Calculated properties

With HISS, we obtain for the nitrogen–oxygen-vacancy complex in the vicinity of the Si(001)–Al2O3 interface (0.2 Å into the amorphous Al2O3 from interface 1, the upper (001) face of silicon against Al2O3) (remark: one site in one model; not checked against measurements) a binding energy of N relative to a free N atom (positive if bound), charge state 0 before and after binding of 5.74 eV, an energy gained on binding a free nitrogen atom when the Fermi level lies at the valence band maximum of silicon of 5.74 eV, a BE relative to gas-phase atomic N (EF = (EC + EV)/2 of Si, positive = favorable binding) of 6.26 eV and an energy required to remove N as a free atom with EF at the bottom of the Si conduction band of 6.96 eV.
With DFT-HSE06, we obtain for near-interfacial V_O defect with one N atom added, a-HfO2 on a-SiO2 (depth in a-HfO2 = 2.0 Å, relative to interface 1) (remark: one site in one model; the defect moves or rebonds away from this site; a lower structure may be missing; the passivant doesn't stay bonded at the defect; an unsure charge correction; not checked against measurements) a binding energy Eb referenced to an isolated N atom, positive for a bound state, for the Fermi level at the valence band maximum of amorphous HfO2 of 5.00 eV.